DFT results

Formula & System & Method & Remark & 0 K dissociation energy [eV] \\
\hline
the gas-phase dissociation SbCl2(NEt2)⁺ → SbCl(NEt2) + Cl⁺ & - & ωB97M-V//ωB97X-D3(BJ) & not checked against measurements; the ion is at best metastable & 8.52 \\
gas-phase dissociation SbCl2(SMe)⁺ → SbCl2 + SMe⁺ (rearranged) & - & ωB97M-V//ωB97X-D3(BJ) & not checked against measurements & 1.35 \\
dissociation of gaseous WF$_{5}$(NiPr$_{2}$)⁺ into WF$_{4}$(NiPr$_{2}$) and F⁺ & - & ωB97M-V//ωB97X-D3(BJ) & not checked against measurements; the ion is at best metastable & 12.88 \\
gas-phase dissociation V(SMe)4⁺ → V(SMe)3⁺ (rearranged) + SMe & - & ωB97M-V//ωB97X-D3(BJ) & not checked against measurements; the double hybrid and the other functionals disagree & 2.20 \\
the gas-phase dissociation YH(tBu)2⁺ (rearranged) → Y(tBu)2⁺ (rearranged) + H & - & ωB97M-V//ωB97X-D3(BJ) & not checked against measurements & 1.50 \\
gas-phase dissociation SnMe3(dmae)⁺ → SnMe3 + dmae⁺ (rearranged) & dmae: 2-dimethylaminoethoxo & ωB97M-V//ωB97X-D3(BJ) & not checked against measurements & 1.12 \\
gas-phase dissociation Ti(NMe2)3(OSiH3)⁻ → Ti(NMe2)3 + SiH3O⁻ & - & ωB97M-V//ωB97X-D3(BJ) & not checked against measurements & 2.72 \\
gas-phase dissociation TeMePh⁻ (in loosely held pieces) → TeMe + Ph⁻ & - & ωB97M-V//ωB97X-D3(BJ) & not checked against measurements; the ion is at best metastable & 1.51 \\